First-principles data

crystal, case, method, remark, result
MoCl5 adsorbed on Mo(321) precovered with 7.2 CO per nm², 1.11 nm² cell, optB88-vdW//rev-vdW-DF2, "the same calculation in rev-vdW-DF2 missed its lab check on clean surfaces; the layer rearranges into a higher form than its reference, and a lower one may exist; it may split as it lands", adsorption energy (negative if bound) -4.44 eV
"CH3 adsorbed on CsCl-type RuSi(110), Ru/Si termination, Si precoverage 14.4 nm⁻²", 0.97 nm² surface supercell, rev-vdW-DF2, "this method missed its lab check on clean surfaces; the surface itself rearranges; the layer rearranges into a higher form than its reference, and a lower one may exist", adsorption energy (negative if bound) -2.53 eV; change in adsorption energy from the clean surface (positive if weaker) -0.69 eV
HCl adsorbed on a silicon-terminated NbSi2(10-12) slab precovered with 13.7 oxygen atoms per nm², 1.53 nm² surface supercell, r²SCAN+rVV10//rev-vdW-DF2, "the same calculation in rev-vdW-DF2 missed its lab check on clean surfaces; the surface itself rearranges; the layer rearranges into a lower form than its reference; an adsorbed state may be short-lived; only a state on top of the layer, and a chemisorbed one may have been missed; may include a further rebuilding of the surface", adsorption energy (negative if bound) -0.27 eV
Co(CH2CHCH2)(CO)3 adsorbed on a silicon-terminated CoSi2(111) slab precovered with 8.1 chlorine atoms per nm², 1.49 nm² surface supercell, r²SCAN+rVV10//rev-vdW-DF2, the same calculation in rev-vdW-DF2 missed its lab check on clean surfaces; the surface itself rearranges, adsorption energy (negative if bound) -0.48 eV; change in adsorption energy from the clean surface (positive if weaker) 0.14 eV
"Zr(NEtMe)4 adsorbed on hydroxylated bixbyite In2O3(111), with 3.4 bridging OH per nm²", "non-dissociative adsorption, θ = 0.56 nm⁻²", HSE06-D3//r²SCAN+rVV10, "not checked against measurements; at best metastable, as a reacted form is lower in r2SCAN+rVV10; a bond of the surface opens", adsorption energy (negative if bound) -1.92 eV
"MeOH adsorbed on bare Si(111), with adatoms and rest atoms (2×2)", "coverage 0.65 per nm², intact", ωB97M-V//r²SCAN+rVV10, the same calculation in r2SCAN+rVV10 missed its lab check, adsorption energy (negative if bound) -0.73 eV
"RuCp2 adsorbed on diamond(111), with one H on each top C atom", "non-dissociative adsorption, θ = 1.14 nm⁻²", r²SCAN+rVV10, not checked against measurements, adsorption energy (negative if bound) -0.48 eV
Ni(tmeda)Cl2 adsorbed on Al/Ni-terminated NiAl(110) precovered with 7.3 CH3 per nm², "1.64 nm² cell, tmeda: tetramethylethylenediamine", RPBE//rev-vdW-DF2, "the same calculation in rev-vdW-DF2 missed its lab check on clean surfaces; may be bound too weakly, as this method favours another spin", adsorption energy (negative if bound) 0.95 eV; change in adsorption energy from the clean surface (positive if weaker) 1.03 eV
"H2 adsorbed on (110)-oriented, Al/Co-terminated CoAl after prior adsorption of 7.7 CH3 per nm²", 0.91 nm² surface supercell, optB88-vdW//rev-vdW-DF2, the same calculation in rev-vdW-DF2 missed its lab check on clean surfaces; it may split as it lands, adsorption energy (negative if bound) -0.09 eV
CO adsorbed on α-cristobalite SiO2(101) with 4.9 Cl per nm², "non-dissociative adsorption, θ = 0.61 nm⁻²", r²SCAN+rVV10, not checked against measurements, adsorption energy (negative if bound) -0.16 eV
Me3SiH on bare Ni(111), "non-dissociative adsorption, θ = 1.20 nm⁻²", vdW-DF2, "the same calculation in r2SCAN+rVV10 missed its lab check; at best metastable, as a reacted form is lower in r2SCAN+rVV10", adsorption energy (negative if bound) -0.37 eV
C2H6 on fluorinated r-SnO2(110) with terminal and bridging F densities of 4.7 and 4.7 nm⁻², "non-dissociative adsorption, θ = 0.78 nm⁻²", r²SCAN+rVV10, not checked against measurements; depends on the slab's thickness, adsorption energy (negative if bound) -0.24 eV
Ti(NMe2)4 adsorbed on a free monolayer of WS2, "coverage 0.72 per nm², intact", rev-vdW-DF2//r²SCAN+rVV10, not checked against measurements, adsorption energy (negative if bound) -0.65 eV
"N(CH3)2-precovered (2.6 nm⁻²), Si-terminated TaSi2(10-12) with adsorbed Si2Cl6", 1.53 nm² surface supercell, optB88-vdW//rev-vdW-DF2, the same calculation in rev-vdW-DF2 missed its lab check on clean surfaces, adsorption energy (negative if bound) -0.93 eV; change in adsorption energy from the clean surface (positive if weaker) -0.25 eV
AlMe2(OiPr) adsorbed on bare GaAs(110), "non-dissociative adsorption, θ = 0.74 nm⁻²", ωB97M-V//r²SCAN+rVV10, "the same calculation in r2SCAN+rVV10 missed its lab check; counts from the monomer, though the vapour can be largely dimers", adsorption energy (negative if bound) -1.86 eV
Cl2 on bare h-La2O3(0001), "non-dissociative adsorption, θ = 0.83 nm⁻²", r²SCAN+rVV10, "not checked against measurements; partly dissociated, with a bond stretched by over 18%", adsorption energy (negative if bound) -1.23 eV
SiH3N(CH3)2 adsorbed on Si-terminated tetragonal MoSi2(112) precovered with 3.6 (Cp) per nm², 1.65 nm² cell, rev-vdW-DF2, this method missed its lab check on clean surfaces; the search may have missed a lower arrangement of the layer, adsorption energy (negative if bound) -0.39 eV
"SiCl4(ads) on (Co,Si)-terminated CoSi(100) with Cl preadsorbed at 6.8 nm⁻²", 1.17 nm² surface supercell, RPBE//rev-vdW-DF2, the same calculation in rev-vdW-DF2 missed its lab check on clean surfaces, adsorption energy (negative if bound) 0.28 eV
Ru(CH2CHCHCH2)(PhEt) adsorbed on Ru(10-15) precovered with 1.2 PhEt per nm², "1.69 nm² cell, PhEt: ethylbenzene", RPBE//rev-vdW-DF2, "the same calculation in rev-vdW-DF2 missed its lab check on clean surfaces; an adsorbate's ring lies on the surface, and has nearly left its metal", adsorption energy (negative if bound) -1.61 eV; change in adsorption energy from the clean surface (positive if weaker) 0.14 eV
Al(CH3CH(CH2)CH3)2I adsorbed on Al/Cu-terminated θ-CuAl2(101), -, RPBE//rev-vdW-DF2, "the same calculation in rev-vdW-DF2 missed its lab check; some starts fell apart, so it may be short-lived", "adsorption energy (negative if bound) -0.20 eV; formation energy (against Al(s), CH4(g), HI(g) and H2(g)) 5.14 eV"
pyridine adsorbed on β-Si3N4(10-10) with 4.5 NH2 and 4.5 NH per nm², "non-dissociative adsorption, θ = 0.76 nm⁻²", HSE06-D3//r²SCAN+rVV10, not checked against measurements, adsorption energy (negative if bound) -0.71 eV
atomic Cl adsorbed on Si-terminated PtSi(011) (axes b < a < c) precovered with 4.4 PF3 per nm², 1.58 nm² cell, RPBE//rev-vdW-DF2, the same calculation in rev-vdW-DF2 missed its lab check on clean surfaces; the layer has a lower arrangement that the search missed; the search may have missed a lower arrangement of the layer, adsorption energy (negative if bound) -3.20 eV
"MoO2Cl2 adsorbed on GaN(10-10), with one OH on each top Ga and one H on each top N", "coverage 1.01 per nm², intact", HSE06-D3//r²SCAN+rVV10, not checked against measurements, adsorption energy (negative if bound) -1.78 eV
"octafluorocyclobutane adsorbed on Ge(100)-(2×1), with one H on each dimer atom", "non-dissociative adsorption, θ = 0.78 nm⁻²", ωB97M-V//r²SCAN+rVV10, not checked against measurements, adsorption energy (negative if bound) -0.34 eV
"SiH4 adsorbed on a MnP-type RhSi(011) slab (axes b < a < c), Si-terminated and precovered with 8.8 Cl per nm²", 1.58 nm² surface supercell, rev-vdW-DF2, this method missed its lab check on clean surfaces, adsorption energy (negative if bound) -0.19 eV
CF adsorbed on the clean m-HfO2(-111) surface, "non-dissociative adsorption, θ = 0.76 nm⁻²", ωB97M-V//r²SCAN+rVV10, "not checked against measurements; at best metastable, as a reacted form is lower in r2SCAN+rVV10; a bond of the surface opens", adsorption energy (negative if bound) -2.28 eV
Ir(acac)(CO)2 adsorbed on Ir(211) precovered with 7.7 NH per nm², "1.82 nm² cell, acac: acetylacetonate", RPBE//rev-vdW-DF2, the same calculation in rev-vdW-DF2 missed its lab check on clean surfaces; it may split as it lands, adsorption energy (negative if bound) 0.88 eV; change in adsorption energy from the clean surface (positive if weaker) 2.86 eV
adsorbed CH4 on Rh(211) with preadsorbed CH3 at 7.5 per nm², 1.07 nm² surface supercell, r²SCAN+rVV10//rev-vdW-DF2, the same calculation in rev-vdW-DF2 missed its lab check on clean surfaces; the slab's lower magnetic state isn't used, adsorption energy (negative if bound) -0.13 eV; change in adsorption energy from the clean surface (positive if weaker) 0.23 eV
SiH3N(CH3)2 adsorbed at 4.0 N(CH3)2 nm⁻² precoverage on the Si-terminated tetragonal WSi2(112) surface, 1.24 nm² surface supercell, rev-vdW-DF2, this method missed its lab check on clean surfaces, adsorption energy (negative if bound) -0.38 eV
CH3 adsorbed on an aluminum-terminated Al3Ti(110) slab precovered with 10.7 carbon atoms per nm², 1.4 nm² surface supercell, r²SCAN+rVV10//rev-vdW-DF2, the same calculation in rev-vdW-DF2 missed its lab check on clean surfaces; the surface itself rearranges; the layer rearranges into a lower form than its reference; the layer has a lower arrangement that the search missed; may include a further rebuilding of the surface, adsorption energy (negative if bound) -2.93 eV; change in adsorption energy from the clean surface (positive if weaker) -1.18 eV
RuCp2 adsorbed on Al/Ru-terminated RuAl(110), -, RPBE//rev-vdW-DF2, the same calculation in rev-vdW-DF2 missed its lab check, "adsorption energy (negative if bound) 0.28 eV; formation energy (against Ru(s), CH4(g) and H2(g)) 13.25 eV"
"MgCp2 adsorbed on hydroxylated α-Al2O3(0001), with 15.3 bridging OH per nm²", "non-dissociative adsorption, θ = 0.73 nm⁻²", HSE06-D3//r²SCAN+rVV10, "not checked against measurements; partly dissociated, with a bond stretched by over 18%", adsorption energy (negative if bound) -1.44 eV